| Formula | Symmetry | Theory | Result |
|---|---|---|---|
| rock-salt MnO | Fm-3m | r2SCAN + spin-orbit coupling | magnetocrystalline anisotropy energy per unit volume -1.95 MJ/m³; magnetocrystalline energy -0.27 meV per magnetic atom |
| KLi2CuI4 | I-42m | r2SCAN+rVV10 | electron effective mass m_n* (density of states) 0.32 mₑ; conduction-band effective DOS at room temperature 4.5e+18 per cm³; energy separation between the two lowest conduction bands 0.82 eV; effective mass (holes) 21 mₑ; density-of-states mass m_d* for holes 15 mₑ; effective valence band density of states (300 K) 1.5e+21 per cm³ |
| La-Pd-In compound La₅Pd₂In₁₉ | P4/mmm, tetragonal | r2SCAN | plasma frequency ω_p 4.02 eV; Fermi-surface rms average of v_F 6.07 ×10⁵ m/s; ρ_0 × λ 20.2 ×10⁻¹⁶ Ω m²; min. plasma freq. 2.57 eV; plasma frequency along the direction where it is highest 4.57 eV; figure of merit ρλ along the optimal transport axis 15.9 ×10⁻¹⁶ Ω m² |
| Cu2InAlTe4 | I-4 | r2SCAN+rVV10 | per-atom electron population of the occupied Te(5s) states 1.7; centre of gravity of the occupied Te 5s states with respect to the top of the valence band -11.75 eV; per-atom electron population of the occupied Te(5p) states 4.5; centre of gravity of the occupied Te 5p states with respect to the top of the valence band -3.29 eV |